rock-salt LiCl [Fm-3m] (+1% uniaxial strain along [111]) was studied in r2SCAN (remark: doubtful), where its average nearest-neighbour interatomic distance equals 2.564 angstrom, its smallest first-neighbour distance of chlorine equals 2.564 angstrom and its distance from chlorine to the furthest atom in its first coordination sphere equals 2.564 angstrom.
Within r²SCAN+D3(BJ), ordered MoSe0.5Te1.5 [P21/m] (+1.12% [001]/[010] shear strain) is found to have an average nearest-neighbour interatomic distance of 2.667 angstrom, a smallest first-neighbour distance of molybdenum of 2.509 angstrom and a distance from molybdenum to the furthest atom in its first coordination sphere of 2.865 angstrom.
WN [P-6m2] (on the lattice of NbN) was studied in PBEsol, where its average nearest-neighbour interatomic distance equals 2.215 angstrom and its mean bond length between the W site and its 6 nearest neighbours equals 2.215 angstrom.
Sr2TiSnO6 [Fm-3m] (+3% uniaxial strain along [110], other dimensions held) was studied in PBEsol, where its average nearest-neighbour interatomic distance equals 2.138 angstrom, its smallest first-neighbour distance of oxygen equals 1.942 angstrom and its distance from oxygen to the furthest atom in its first coordination sphere equals 2.064 angstrom.
Within PBE+D3(BJ), VMoS2Se2 [P3m1] (+2.4% (0001) biaxial strain, out-of-plane dimension fixed) is found to have an average nearest-neighbour interatomic distance of 2.434 angstrom, a smallest first-neighbour distance of molybdenum of 2.420 angstrom and a distance from molybdenum to the furthest atom in its first coordination sphere of 2.541 angstrom.
A 2D sheet of TaAsCl (uniaxial ε = +3.2% along the shortest lattice translation) was studied in PBEsol (remark: doubtful: the cells may differ in a second way, such as a distortion that only some of them made, so their differences needn't come from the stated change), where its average nearest-neighbour interatomic distance equals 2.553 angstrom, its distance between the outermost atomic planes equals 3.793 angstrom, its smallest first-neighbour distance of arsenic equals 2.694 angstrom, its distance from arsenic to the furthest atom in its first coordination sphere equals 2.715 angstrom and its transverse in-plane strain ε_trans equals -3.581 %.
MnTaB2 [Amm2] (lattice parameters set to VMnB2 values) was studied in PBEsol, where its average nearest-neighbour interatomic distance equals 1.942 angstrom and its mean bond length between the Ta site and its 7 nearest neighbours equals 2.222 angstrom.
Within PBE, a 2D sheet of SnSeTe (lattice parameters set to MoSeTe values) is found to have an average nearest-neighbour interatomic distance of 2.990 angstrom, a distance between the outermost atomic planes of 5.098 angstrom and a mean bond length between the Sn site and its 6 nearest neighbours of 3.101 angstrom.
Cs2SnBr3I3 [Fmm2] (+1.5% shear strain between [001] and [010]) was studied in PBEsol, where its average nearest-neighbour interatomic distance equals 2.998 angstrom, its smallest first-neighbour distance of iodine equals 2.847 angstrom and its distance from iodine to the furthest atom in its first coordination sphere equals 2.858 angstrom.
Within PBEsol, a sheet of SnSSe (+2.4% biaxial strain in its plane) is found to have an average nearest-neighbour interatomic distance of 2.651 angstrom, a distance between the outermost atomic planes of 2.999 angstrom, a smallest first-neighbour distance of tin of 2.622 angstrom and a distance from tin to the furthest atom in its first coordination sphere of 2.709 angstrom.
Hf3PbBa2O9 [P4/mmm] (+1.5% (110) biaxial strain, out-of-plane dimension fixed) was studied in PBE, where its average nearest-neighbour interatomic distance equals 2.279 angstrom, its smallest first-neighbour distance of lead equals 2.960 angstrom and its distance from lead to the furthest atom in its first coordination sphere equals 3.004 angstrom.
A sheet of Bi2Se2Te (+0.75% biaxial strain in its plane) was studied in PBE, where its average nearest-neighbour interatomic distance equals 2.975 angstrom, its distance between the outermost atomic planes equals 7.250 angstrom, its smallest first-neighbour distance of tellurium equals 3.272 angstrom and its distance from tellurium to the furthest atom in its first coordination sphere equals 3.272 angstrom.
ordered W0.5Mo0.5O3 [Pm] (+2% (001) biaxial strain, out-of-plane dimension fixed) was studied in rev-vdW-DF2, where its average nearest-neighbour interatomic distance equals 1.792 angstrom, its smallest first-neighbour distance of molybdenum equals 1.679 angstrom and its distance from molybdenum to the furthest atom in its first coordination sphere equals 2.179 angstrom.
Cu2S [F-43m] (on the lattice of Cu2Se) was studied in PBE, where its average nearest-neighbour interatomic distance equals 2.519 angstrom and its mean bond length between the S site and its 4 nearest neighbours equals 2.519 angstrom.
Within PBEsol, ordered Cd0.8Hg0.2Se0.4Te0.6 [Imm2] (+1% (100) biaxial strain, out-of-plane dimension fixed) is found to have an average nearest-neighbour interatomic distance of 2.749 angstrom, a smallest first-neighbour distance of mercury of 2.823 angstrom and a distance from mercury to the furthest atom in its first coordination sphere of 2.823 angstrom.
A 2D sheet of TaTe2 was studied in PBEsol, where its average nearest-neighbour interatomic distance equals 2.776 angstrom, its distance between the outermost atomic planes equals 3.683 angstrom, its cell length a equals 3.599 angstrom and its mean bond length between the Te site and its 3 nearest neighbours equals 2.776 angstrom.
Within r2SCAN, D023 Al3Zr (+4.5% (001) biaxial strain, out-of-plane dimension fixed) is found to have an average nearest-neighbour interatomic distance of 2.933 angstrom, a smallest first-neighbour distance of zirconium of 2.911 angstrom and a distance from zirconium to the furthest atom in its first coordination sphere of 3.091 angstrom.
Within r2SCAN, ordered Ba0.5Sr0.5HfO3 [Imm2] (+3.38% [100]/[010] shear strain) is found to have an average nearest-neighbour interatomic distance of 2.193 angstrom, a smallest first-neighbour distance of strontium of 2.627 angstrom and a distance from strontium to the furthest atom in its first coordination sphere of 2.753 angstrom.
Within r2SCAN, VTaO5 [Cmcm] (lattice parameters set to TaNbO5 values) is found to have an average nearest-neighbour interatomic distance of 1.884 angstrom and a mean bond length between the V site and its 5 nearest neighbours of 1.865 angstrom.
TiRuSi [Pnma] (+4.5% shear strain between [001] and [010]) was studied in PBE, where its average nearest-neighbour interatomic distance equals 2.476 angstrom, its smallest first-neighbour distance of titanium equals 2.684 angstrom and its distance from titanium to the furthest atom in its first coordination sphere equals 3.496 angstrom.
TaAl3 [I4/mmm] (on the lattice of NiAl3) was studied in PBE, where its average nearest-neighbour interatomic distance equals 2.715 angstrom and its mean bond length between the Ta site and its 12 nearest neighbours equals 2.722 angstrom.
VNbTaN3 [P3m1] (uniaxial ε_[0001] = +3%, ε⊥ = 0) was studied in LDA, where its average nearest-neighbour interatomic distance equals 2.157 angstrom, its smallest first-neighbour distance of vanadium equals 2.106 angstrom and its distance from vanadium to the furthest atom in its first coordination sphere equals 2.114 angstrom.
Within PBEsol, Pt5Th [P6/mmm] (lattice parameters set to ThCo5 values) is found to have an average nearest-neighbour interatomic distance of 2.492 angstrom and an average distance from the Pt site to the atoms in its nearest-neighbour shell of 2.429 angstrom.
Within PBE+D3(BJ), Ga3Au3Se5Te [Cm] (lattice parameters set to In3Ga3Se5Te values) is found to have an average nearest-neighbour interatomic distance of 2.472 angstrom and a mean bond length between the Au site and its 4 nearest neighbours of 2.624 angstrom.